Simulation summary

amorphous oxide of In and Zn in the atomic ratio 1:2, O atom (bonded to 1 In and 3 Zn; 3.37 Å from the defect) at an O vacancy (charge 0; the missing O was bonded to 1 In and 3 Zn; nearest metals Zn at 1.7 Å, In at 2.4 Å, Zn at 2.4 Å, Zn at 2.7 Å and Zn at 3.0 Å) by HSE06 on r²SCAN geometries (remark: such values missed their lab check; a learned potential made the glass) => C_Q(¹⁷O) -2.09 MHz
a-In–Ga–Zn–O with cation ratio In:Ga:Zn = 1:1:2, O atom (bonded to 2 In and 1 Zn; 3.43 Å from the defect) at an O vacancy (charge 0; the missing O was bonded to 2 In and 2 Zn; nearest metals Zn at 1.6 Å, In at 1.9 Å, In at 2.4 Å, Zn at 2.6 Å and Ga at 3.3 Å) by LAK on r²SCAN geometries (remark: such values missed their lab check; a learned potential made the glass) => C_Q(¹⁷O) 3.67 MHz
a-In–Ga–Zn–O with cation ratio In:Ga:Zn = 2:1:3, O atom (bonded to 3 In and 1 Zn; 2.78 Å from the defect) at an O vacancy (charge 0; the missing O was bonded to 2 In and 2 Zn; nearest metals In at 1.3 Å, Zn at 2.1 Å, In at 2.4 Å, Zn at 3.1 Å and Zn at 3.1 Å) by r2SCAN meta-GGA (remark: such values missed their lab check; a learned potential made the glass) => C_Q(¹⁷O) 2.64 MHz, ηQ 0.87
a-In–Ga–Zn–O with cation ratio In:Ga:Zn = 2:1:2, O atom (bonded to 2 In and 1 Ga; 3.76 Å from the defect) at an O vacancy (charge 0; the missing O was bonded to 1 In, 1 Ga and 1 Zn; nearest metals Ga at 1.6 Å, In at 1.6 Å, Zn at 2.0 Å, In at 3.3 Å and Zn at 3.4 Å) by r2SCAN meta-GGA (remark: such values missed their lab check; a learned potential made the glass) => C_Q(¹⁷O) 3.94 MHz, ηQ 0.71
amorphous oxide of In and Ga in the atomic ratio 1:1, O atom (bonded to 3 In and 1 Ga; 3.53 Å from the defect) at interstitial H (charge +1; as a hydroxyl; nearest metals In at 2.4 Å, Ga at 2.4 Å, Ga at 2.5 Å, In at 2.6 Å and In at 3.8 Å) by LAK on r²SCAN geometries (remark: such values missed their lab check; a learned potential made the glass) => C_Q(¹⁷O) 2.67 MHz
amorphous oxide of Ga and Zn in the atomic ratio 5:1, O atom (bonded to 2 Ga and 1 Zn; 2.98 Å from the defect) at an O vacancy holding one H (charge +1; as H on metal; the missing O was bonded to 3 Ga; nearest metals Ga at 1.8 Å, Ga at 2.3 Å, Ga at 3.1 Å, Zn at 3.1 Å and Ga at 3.5 Å) by LAK on r²SCAN geometries (remark: such values missed their lab check; a learned potential made the glass) => C_Q(¹⁷O) 5.51 MHz
a-In–Ga–Zn–O with cation ratio In:Ga:Zn = 5:1:6, O atom (bonded to 4 Zn; 2.90 Å from the defect) at an O vacancy with one H 3.7 Å away (charge -1; as H on metal; the missing O was bonded to 2 In and 2 Zn; the metals nearest to the vacant site are Zn at 1.8 Å, In at 2.0 Å, Zn at 2.3 Å, In at 2.7 Å and In at 3.4 Å) by HSE06 on r²SCAN geometries (remark: such values missed their lab check; a learned potential made the glass; it may ionize in a larger cell; metals trap two of the electrons, and in HSE06 such forms are almost never as stable as charge +1; the sign means little, as η is near 1) => C_Q(¹⁷O) 2.52 MHz
amorphous In-Ga-Zn oxide (In:Ga:Zn = 1:4:1), O atom (bonded to 2 Ga and 1 Zn at 1.83 to 1.99 Å), defect-free, quenched sample 6 by LAK on r²SCAN geometries (remark: such values missed their lab check; a learned potential made the glass) => C_Q(¹⁷O) 5.29 MHz